First-principles data

Calculations on CoSn-type RhPb (r2SCAN structure) with r²SCAN + SOC yield a ρλ along the a axis at constant λ of 56.1 ×10⁻¹⁶ Ω m², a ρ₀λ product along c (constant mean free path approximation) of 6.50 ×10⁻¹⁶ Ω m² and a ρ·λ (constant-MFP model, with ρ taken as 3/Tr σ) of 15.8 ×10⁻¹⁶ Ω m².